thermal NiSi ALD on the Ni/Si-terminated (111) face of NiSi with (η⁵-C5H5)Ni(NO) in the first half-cycle and SiH2I2 in the second, doses: 10 Pa for 2 s then 100 Pa for 10 s, with 5 s purges; a mean-field microkinetic model on rev-vdW-DF2 (worse than guessing on published processes) (remark: this model missed its lab check; the model has no sink for the precursor's carbon, so any that stays limits growth; some by-products' volatility is assumed; saturation is unsure, as dense layers rebuild the surface; self-limited growth, with solid SiO2 favoured); net number of Ni atoms deposited per unit area per cycle at 200 °C 0.26 atoms/nm²; net number of Si atoms deposited per unit area per cycle at 200 °C 0.22 atoms/nm²
thermal (non-plasma) ALD of Ni on Ni(111), a NiCp(NO) half-cycle followed by a CH3CH2OH half-cycle, doses: 10 Pa for 2 s then 100 Pa for 10 s, with 5 s purges; a mean-field microkinetic model on r²SCAN+rVV10//rev-vdW-DF2 (worse than guessing on published processes) (remark: this model missed its lab check; the model has no sink for the precursor's carbon, so any that stays limits growth; no growth of Ni, with solid C favoured; that may be false, as this functional puts deposition too far uphill); net number of Ni atoms deposited per unit area per cycle at 100 °C 0.00 atoms/nm²; net number of Ni atoms deposited per unit area per cycle at 200 °C 0.00 atoms/nm²; net number of Ni atoms deposited per unit area per cycle at 300 °C 0.00 atoms/nm²; net number of Ni atoms deposited per unit area per cycle at 400 °C 0.0089 atoms/nm²